Calculated properties

Within HSE06, a phosphorus substitutional on carbon next to an oxygen interstitial in 4H-silicon carbide in P63mc, no. 186 (in its lowest form at each charge) (remark: not checked against measurements) is found to have a relaxation volume (charge -1, Fermi level at the valence band top) of 21.8 Å³, a relaxation volume (charge -1, Fermi level at the conduction band bottom) of 21.4 Å³, a slope of the formation energy with tensile biaxial strain in the (001) plane (charge -1, Fermi level at the valence band top) of -523 meV/%, a slope of the formation energy with tensile strain under uniaxial stress along [100] (charge -1, Fermi level at the valence band top, minimum over orientations) of -211 meV/% and a slope of the formation energy with tensile strain under uniaxial stress along [100] (charge -1, Fermi level at the valence band top, maximum over orientations) of -198 meV/%.